Calculated properties

Compound  Symmetry  Method  Remark  Result
HfZr2Ni  P4/mmm, tetragonal  HSE06  without LO-TO splitting  top optical phonon 184 cm-1
MgZn3Ge2O8  Cm, monoclinic  HSE06  doubtful: it includes the strain energy of another functional's geometry  energy of mixing from Mg2GeO4 and Zn2GeO4 in the Cmc21 structure 0.117 meV/atom
HgZn3Te4  Cm  PET-OMAD-S (machine-learned potential)  -  energy of formation -0.3 eV/atom
Fe2Al3  P-3m1, trigonal  HSE06  -  net moment 0.0 μB/atom